r2SCAN+rVV10//rev-vdW-DF2 gives the reaction Ti(C6H6)2(g) + 2 SiH3CH3(g) → TiSi2(s) + 7/3 C6H6(g) + 5 H2(g) (remark: this method missed its lab check, putting depositions too far uphill) an electronic reaction energy of 0.10 eV, a reaction free energy with each gas at 1 bar (200 °C) of -2.50 eV, a reaction free energy with each gas at 1 bar (300 °C) of -2.96 eV and a reaction free energy with each gas at 1 bar (400 °C) of -3.42 eV.
optB88-vdW//rev-vdW-DF2 gives the reaction MoCp(CO)2(NO)(g) + 4 H2O(g) → Mo(s) + 7 CO(g) + 13/2 H2(g) + 1/2 N2(g) (remark: this method missed its lab check, putting depositions too far uphill) an electronic reaction energy of 7.77 eV, a reaction free energy with each gas at 1 bar (200 °C) of 0.35 eV, a reaction free energy with each gas at 1 bar (300 °C) of -0.87 eV and a reaction free energy with each gas at 1 bar (400 °C) of -2.10 eV.
RPBE//rev-vdW-DF2 gives the reaction 3 Ir(Me-amd)(CO)2(g) + 10 SiH3Cl(g) → Ir3Si5(s) + 3 CH3CHNCH3(g) + 5 SiCl2(g) + 3 HCN(g) + 6 CO(g) + 33/2 H2(g) (Me-amd: N,N'-dimethylacetamidinate) (remark: this method missed its lab check, putting depositions too far uphill) an electronic reaction energy of 9.84 eV, a reaction free energy with each gas at 1 bar (200 °C) of -4.32 eV, a reaction free energy with each gas at 1 bar (300 °C) of -6.89 eV and a reaction free energy with each gas at 1 bar (400 °C) of -9.47 eV.
r2SCAN+rVV10//rev-vdW-DF2 predicts that the reaction Ru(acac)2(CO)2(g) + 9 O2(g) → Ru(s) + 12 CO2(g) + 7 H2(g) (acac: acetylacetonate) (remark: this method missed its lab check, putting depositions too far uphill) has an electronic reaction energy of -33.02 eV, a reaction free energy with each gas at 1 bar (200 °C) of -39.23 eV, a reaction free energy with each gas at 1 bar (300 °C) of -40.29 eV and a reaction free energy with each gas at 1 bar (400 °C) of -41.36 eV.
RPBE//rev-vdW-DF2 gives the reaction 1/4 [CuCl]4(g) + 1/2 H2(g) → Cu(s) + HCl(g) (remark: this method missed its lab check, putting depositions too far uphill) an electronic reaction energy of 0.07 eV, a reaction free energy with each gas at 1 bar (200 °C) of -0.04 eV, a reaction free energy with each gas at 1 bar (300 °C) of -0.06 eV and a reaction free energy with each gas at 1 bar (400 °C) of -0.08 eV.
r2SCAN+rVV10//rev-vdW-DF2 gives the reaction Co(acac)2(g) + 2 SiH3Cl(g) → CoSi2(s) + 2 CH3CCH(g) + 2 HCHO(g) + 2 CO(g) + 3 H2(g) + 2 HCl(g) (acac: acetylacetonate) (remark: this method missed its lab check, putting depositions too far uphill) an electronic reaction energy of 9.56 eV, a reaction free energy with each gas at 1 bar (200 °C) of 3.17 eV, a reaction free energy with each gas at 1 bar (300 °C) of 2.01 eV and a reaction free energy with each gas at 1 bar (400 °C) of 0.85 eV.
rev-vdW-DF2 gives the reaction Ir(C2H4)2Cp(g) + 19/2 H2(g) → Ir(s) + C2H4(g) + 7 CH4(g) (remark: this method missed its lab check, putting depositions too far uphill) an electronic reaction energy of -8.44 eV, a reaction free energy with each gas at 1 bar (200 °C) of -6.10 eV, a reaction free energy with each gas at 1 bar (300 °C) of -5.90 eV and a reaction free energy with each gas at 1 bar (400 °C) of -5.67 eV.
rev-vdW-DF2 gives the reaction Ru(chd)(CO)3(g) + 3 [Al(N(CH3)2)3]2(g) → RuAl6(s) + chd(g) + 9 HN(CH3)2(g) + 9 CH3NCH2(g) + 3 CO(g) (chd: 1,3-cyclohexadiene) (remark: this method missed its lab check, putting depositions too far uphill) an electronic reaction energy of 21.41 eV, a reaction free energy with each gas at 1 bar (200 °C) of 5.75 eV, a reaction free energy with each gas at 1 bar (300 °C) of 2.76 eV and a reaction free energy with each gas at 1 bar (400 °C) of -0.21 eV.
RPBE//rev-vdW-DF2 gives the reaction Rh(CH2CHCHCH2)Cp(g) + 47/2 O3(g) → Rh(s) + 9 CO2(g) + 47/2 O2(g) + 11/2 H2O(g) (remark: this method missed its lab check, putting depositions too far uphill) an electronic reaction energy of -83.87 eV, a reaction free energy with each gas at 1 bar (200 °C) of -92.69 eV, a reaction free energy with each gas at 1 bar (300 °C) of -94.64 eV and a reaction free energy with each gas at 1 bar (400 °C) of -96.53 eV.
r2SCAN+rVV10//rev-vdW-DF2 gives the reaction 5/6 TaSi2(s) + Ta(CH3)3Cl2(g) → 7/6 SiC(s) + 11/6 TaC(s) + 1/2 SiCl4(g) + 9/2 H2(g) (remark: this method missed its lab check, putting depositions too far uphill) an electronic reaction energy of -1.03 eV, a reaction free energy with each gas at 1 bar (200 °C) of -3.65 eV, a reaction free energy with each gas at 1 bar (300 °C) of -4.03 eV and a reaction free energy with each gas at 1 bar (400 °C) of -4.41 eV.
r2SCAN+rVV10//rev-vdW-DF2 predicts that the reaction Ru(C6H6)(tmm)(g) → Ru(s) + 7 C(s) + 3 CH4(g) (tmm: trimethylenemethane) (remark: this method missed its lab check, putting depositions too far uphill) has an electronic reaction energy of -5.51 eV, a reaction free energy with each gas at 1 bar (200 °C) of -6.70 eV, a reaction free energy with each gas at 1 bar (300 °C) of -6.93 eV and a reaction free energy with each gas at 1 bar (400 °C) of -7.14 eV.
rev-vdW-DF2 predicts that the reaction Sc(MeCp)3(g) + 3 Al(CH3)3(g) → Al3Sc(s) + 3 cyclo[C(CH2)CHCHCHCH](g) + 9/2 C2H4(g) + 6 H2(g) (remark: this method missed its lab check, putting depositions too far uphill) has an electronic reaction energy of 9.97 eV, a reaction free energy with each gas at 1 bar (200 °C) of 3.59 eV, a reaction free energy with each gas at 1 bar (300 °C) of 2.52 eV and a reaction free energy with each gas at 1 bar (400 °C) of 1.44 eV.
optB88-vdW//rev-vdW-DF2 predicts that WSi$_2$(s) formation via W(C$_6$H$_6$)$_2$(g) + 2 SiH$_3$CH$_3$(g) → WSi$_2$(s) + 7 C$_2$H$_2$(g) + 5 H$_2$(g) (remark: this method missed its lab check, putting depositions too far uphill) has an electronic reaction energy of 14.41 eV, a reaction free energy with each gas at 1 bar (200 °C) of 7.03 eV, a reaction free energy with each gas at 1 bar (300 °C) of 5.72 eV and a reaction free energy with each gas at 1 bar (400 °C) of 4.38 eV.
RPBE//rev-vdW-DF2 gives the reaction 2 RuCl4(g) + 14 SiH3Cl(g) → Ru2Si3(s) + 11 SiCl2(g) + 21 H2(g) (remark: this method missed its lab check, putting depositions too far uphill) an electronic reaction energy of 2.21 eV, a reaction free energy with each gas at 1 bar (200 °C) of -8.17 eV, a reaction free energy with each gas at 1 bar (300 °C) of -10.08 eV and a reaction free energy with each gas at 1 bar (400 °C) of -12.02 eV.
r2SCAN+rVV10//rev-vdW-DF2 predicts that the reaction Pt(CH3)2(cod)(g) + SiH3CH3(g) → PtSi(s) + 11/2 C2H2(g) + 13/2 H2(g) (cod: 1,5-cyclooctadiene) (remark: this method missed its lab check, putting depositions too far uphill) has an electronic reaction energy of 14.16 eV, a reaction free energy with each gas at 1 bar (200 °C) of 5.81 eV, a reaction free energy with each gas at 1 bar (300 °C) of 4.39 eV and a reaction free energy with each gas at 1 bar (400 °C) of 2.95 eV.
RPBE//rev-vdW-DF2 gives the reaction 3 [Al(N(CH3)2)3]2(g) + 4 Ti(CH3)Cl3(g) → TiAl2(s) + 4 Al(N(CH3)2)2(CH3)(g) + 3 TiCl4(g) + 10 CH3NCH2(g) + 5 H2(g) (remark: this method missed its lab check, putting depositions too far uphill) an electronic reaction energy of 12.70 eV, a reaction free energy with each gas at 1 bar (200 °C) of -0.83 eV, a reaction free energy with each gas at 1 bar (300 °C) of -3.24 eV and a reaction free energy with each gas at 1 bar (400 °C) of -5.67 eV.
r2SCAN+rVV10//rev-vdW-DF2 predicts that the reaction Cu(P(CH3)3)Cp(g) + 9/2 [AlH(CH3)2]2(g) → CuAl2(s) + AlCp(g) + 6 Al(CH3)3(g) + P(CH3)3(g) + 9/2 H2(g) (remark: this method missed its lab check, putting depositions too far uphill) has an electronic reaction energy of 3.50 eV, a reaction free energy with each gas at 1 bar (200 °C) of -1.56 eV, a reaction free energy with each gas at 1 bar (300 °C) of -2.51 eV and a reaction free energy with each gas at 1 bar (400 °C) of -3.47 eV.
RPBE//rev-vdW-DF2 predicts that the reaction Nb(N(CH3)2)5(g) + 15/2 SiH2I2(g) → NbSi2(s) + 2 SiI4(g) + 7/2 SiI2(g) + 5 HCN(g) + 10 H2(g) + 5 CH4(g) (remark: this method missed its lab check, putting depositions too far uphill) has an electronic reaction energy of 7.00 eV, a reaction free energy with each gas at 1 bar (200 °C) of -5.51 eV, a reaction free energy with each gas at 1 bar (300 °C) of -7.77 eV and a reaction free energy with each gas at 1 bar (400 °C) of -10.04 eV.
optB88-vdW//rev-vdW-DF2 predicts that the reaction Ti(CH3CH(CH3)O)4(g) + 3/2 [AlCl3]2(g) + 5/2 H2(g) → Al3Ti(s) + 4 CH3C(CH3)O(g) + 9 HCl(g) (remark: this method missed its lab check, putting depositions too far uphill) has an electronic reaction energy of 17.63 eV, a reaction free energy with each gas at 1 bar (200 °C) of 11.03 eV, a reaction free energy with each gas at 1 bar (300 °C) of 9.81 eV and a reaction free energy with each gas at 1 bar (400 °C) of 8.60 eV.
RPBE//rev-vdW-DF2 gives MoSi$_2$(s) formation via Mo(C$_6$H$_6$)$_2$(g) + 4 Si$_2$Cl$_6$(g) → MoSi$_2$(s) + 2 C$_6$H$_6$(g) + 6 SiCl$_4$(g) (remark: this method missed its lab check, putting depositions too far uphill) an electronic reaction energy of -3.71 eV, a reaction free energy with each gas at 1 bar (200 °C) of -5.50 eV, a reaction free energy with each gas at 1 bar (300 °C) of -5.84 eV and a reaction free energy with each gas at 1 bar (400 °C) of -6.17 eV.
r2SCAN+rVV10//rev-vdW-DF2 predicts that the reaction Ni(tmeda)Cl2(g) + Si2H6(g) → NiSi(s) + tmeda(g) + SiCl2(g) + 3 H2(g) (tmeda: tetramethylethylenediamine) (remark: this method missed its lab check, putting depositions too far uphill) has an electronic reaction energy of 0.23 eV, a reaction free energy with each gas at 1 bar (200 °C) of -1.92 eV, a reaction free energy with each gas at 1 bar (300 °C) of -2.31 eV and a reaction free energy with each gas at 1 bar (400 °C) of -2.70 eV.
rev-vdW-DF2 predicts that the reaction 2 Ni(CH2CHCH2)Cp(g) + 4 SiHCl3(g) → Ni2Si(s) + 3 SiCl4(g) + 2 CpH(g) + 2 CH3CHCH2(g) (remark: this method missed its lab check, putting depositions too far uphill) has an electronic reaction energy of -3.57 eV, a reaction free energy with each gas at 1 bar (200 °C) of -3.95 eV, a reaction free energy with each gas at 1 bar (300 °C) of -4.08 eV and a reaction free energy with each gas at 1 bar (400 °C) of -4.19 eV.
RPBE//rev-vdW-DF2 gives the reaction IrH(PF3)4(g) + SiH4(g) → IrSi(s) + 4 PF3(g) + 5/2 H2(g) (remark: this method missed its lab check, putting depositions too far uphill) an electronic reaction energy of 0.39 eV, a reaction free energy with each gas at 1 bar (200 °C) of -3.03 eV, a reaction free energy with each gas at 1 bar (300 °C) of -3.66 eV and a reaction free energy with each gas at 1 bar (400 °C) of -4.30 eV.
RPBE//rev-vdW-DF2 gives the reaction 3 Rh(acac)3(g) + 8 SiH3Cl(g) → Rh3Si4(s) + 9 CH3CCH(g) + 4 SiCl2(g) + 63/8 CH2CO(g) + 9/4 CO2(g) + 12 H2(g) + 45/8 H2O(g) (acac: acetylacetonate) (remark: this method missed its lab check, putting depositions too far uphill) an electronic reaction energy of 21.71 eV, a reaction free energy with each gas at 1 bar (200 °C) of -3.02 eV, a reaction free energy with each gas at 1 bar (300 °C) of -7.61 eV and a reaction free energy with each gas at 1 bar (400 °C) of -12.18 eV.